{"compound": "Al(CH3CH(CH3)O)(CH3) adsorbed on Al-terminated γ-TiAl(110)", "method": "RPBE//rev-vdW-DF2", "remark": "the same calculation in rev-vdW-DF2 missed its lab check", "energy of formation from Al(s), CH4(g), H2O(g) and H2(g) [eV]": 1.59}
{"compound": "InGaZnO4", "space_group": "P2/m", "system": "interstitial H next to interstitial O, with its cations ordered, net spin 1 μB at charge +2 and 0 μB at charge +1, in a metastable form at charge +1", "method": "r2SCAN", "remark": "the pair isn't bound at some charges; one vibration describes it poorly; one charge would lose its carrier to a band; from an extrapolated curve; such barriers missed their lab check, and real ones can be far lower", "Marcus electron-capture barrier, q = +2 [eV]": 0.28, "classical hole trapping barrier from configuration-coordinate potential energy curves, defect charge +1 before capture [eV]": 0.70, "ΔE_b for h⁺ capture (Marcus), initial charge state +1 [eV]": 0.50}
{"compound": "amorphous multicomponent oxide with In, Ga and Zn cations in a mole ratio of 2:2:1", "system": "Ga atom (bonded to 4 O; 3.08 Å from the defect) at interstitial H (charge -1; as a hydroxyl; nearest metals Ga at 2.6 Å, In at 2.6 Å, Ga at 2.6 Å, In at 2.7 Å and Ga at 3.1 Å)", "method": "r2SCAN", "remark": "not checked against measurements; a learned potential made the glass; it may ionize in a larger cell; metals trap two of the electrons, and in HSE06 such forms are almost never as stable as charge +1; without the cell's charged background, about 0.2 eV higher per unit of positive charge; with the core hole its sign may differ", "initial-state chemical shift of the Ga 1s binding energy from its mean in the defect-free film [eV]": 0.40, "defect-induced initial-state shift in the Ga 1s binding energy of the same atom [eV]": 0.06}
{"compound": "second transition state in the aqueous cleavage of the Ge-F bond of [GeF4-F]⁻ by acid hydrolysis with H3O⁺", "system": "3 further explicit waters, etchant at 1 mol/L, associative path; at this point: Ge-F breaks and 2 H transfers", "method": "B3LYP-D4/C-PCM", "r(Ge–F_leaving) [angstrom]": 2.673, "magnitude of the imaginary wavenumber [cm-1]": 64}